Q: What does r2SCAN give for monoclinic KTbC₂O₆ (#15)?
A: The effective mass of electrons at an angle of 3° to the normal of the (100) plane is 0.96 mₑ, the b-axis electron effective mass is 1.0 mₑ and the effective mass of electrons at an angle of 3° to the crystallographic c axis is 2.8 mₑ.